Simulation summary

- a bilayer of BiTeI (Te-Bi-I from the bottom) midway between AbC AbC and AbC BcA stacking, sites lettered from the bottom, anions in capitals: optB86b-vdW (remark: not checked against measurements; sensitive to the choice of valence shells) energy relative to AbC AbC stacking 26.42 meV per unit cell, interlayer spacing between the facing atomic planes 3.356 Å